* zinc-blende Si0.5Ge0.5 (space group F-43m): GFN1-xTB (tight binding) ΔE_mix vs. Fd-3m Ge and Fd-3m Si -50.89 meV atom⁻¹
* ordered Si0.875Ge0.125 (space group P-43m): DFT (PBEsol) (remark: doubtful: it includes the strain energy of another functional's geometry) ΔE_mix vs. Fd-3m Ge and Fd-3m Si 4.892 meV atom⁻¹